DFT results

According to a mean-field microkinetic model on optB88-vdW//rev-vdW-DF2 (worse than guessing on published processes), thermal ALD of Mo on Mo(110) from MoOF4, then Al(CH3)3 (doses: 10 Pa for 2 s then 100 Pa for 10 s, with 5 s purges) (remark: this model missed its lab check; saturation is unsure, as dense layers rebuild the surface; no growth of Mo, with solid C favoured; that may be false, as this functional puts deposition too far uphill) has a net Mo GPC at 100 °C of 0.00 atoms/nm², a net Mo GPC at 200 °C of 0.00 atoms/nm², a net Mo GPC at 300 °C of 0.00 atoms/nm² and a net Mo GPC at 400 °C of 0.00 atoms/nm².